Computed values

DFT-HSE06 run on RhTi3Hf2 (R-3m, #166), neutral Hf antisite on the Ti site, relative to the pure elements, supercell of 24 atoms (remark: doubtful: it includes the strain energy of another functional's geometry) finished: formation energy = 0.36 eV
DFT-r2SCAN run on ordered CdS0.5Se0.5 (R3m, #160), neutral Cd vacancy (site 4 of 8), relative to the pure elements, supercell of 48 atoms finished: formation energy = 3.94 eV
r2SCAN+SOC run on ZrGaAl2 (I4/mmm), neutral Ga-on-Al antisite, 36-atom cell, from the pure elements (remark: doubtful: it includes the strain energy of another functional's geometry) finished: formation energy = -0.01 eV
vdW-DF-cx run on Cu3NiMg2 (R-3m, #166), neutral Cu vacancy, relative to the pure elements, supercell of 24 atoms (remark: doubtful: it includes the strain energy of another functional's geometry) finished: formation energy = 1.46 eV
MACE-MPA-0 (machine-learned potential) run on InPt3La2Ge4 (P-4m2, #115), neutral Ge vacancy (site 1 of 3), relative to the pure elements, supercell of 30 atoms finished: formation energy = 1.56 eV
DFT-PBEsol run on SrCa2LaIr (P4/mmm), neutral Ca-on-Sr antisite, 30-atom cell, from the pure elements finished: formation energy = 0.02 eV
DFT-r2SCAN run on Pd13Pt3 (Amm2, #38), neutral Pt antisite on the Pd site (site 7 of 7), Pt-rich limit, 32-atom supercell finished: formation energy = -0.07 eV
r2SCAN+SOC run on Ca2Pt4Zn3Sn (P-4m2), neutral Zn vacancy (8-fold site), 30-atom cell, from the pure elements (remark: doubtful: it includes the strain energy of another functional's geometry) finished: formation energy = 1.24 eV
PET-OMat-S (machine-learned potential) run on GeSi2 (I41/amd, #141), neutral Ge vacancy, Ge-rich limit, 30-atom supercell finished: formation energy = 3.47 eV
BEEF-vdW run on AuPt3La4 (Pmm2, #25), neutral Pt antisite on the La site (next to 7 Pt), relative to the pure elements, supercell of 32 atoms (remark: doubtful: it includes the strain energy of another functional's geometry) finished: formation energy = 1.55 eV
DFT (LDA) run on AlCu4Sc (F-43m, #216), neutral Cu antisite on the Sc site, relative to the pure elements, supercell of 24 atoms (remark: doubtful: it includes the strain energy of another functional's geometry) finished: formation energy = 2.23 eV
DFT-PBEsol run on KCNS (Pbcm, #57), neutral S vacancy, relative to the pure elements, supercell of 32 atoms finished: formation energy = 1.39 eV
HSE06+D3(BJ) run on ZrSn2SSe5 (Cm), neutral S-on-Sn antisite (next to 2 S and 4 Se), 27-atom cell, from the pure elements (remark: doubtful: it includes the strain energy of another functional's geometry) finished: formation energy = 2.66 eV
DFT-PBEsol run on KCsS (P4/nmm, #129), neutral O interstitial defect, relative to the pure elements, supercell of 24 atoms finished: formation energy = -1.45 eV
DFT-HSE06 run on Nb4Ta4CN3 (P3m1, #156), neutral C antisite on the N site (site 3 of 3), relative to the pure elements, supercell of 48 atoms (remark: doubtful: it includes the strain energy of another functional's geometry) finished: formation energy = 0.35 eV
DFT-r2SCAN run on NaSr4B3N6 (Im-3m), neutral B-on-N antisite, 28-atom cell, from the pure elements finished: formation energy = 5.36 eV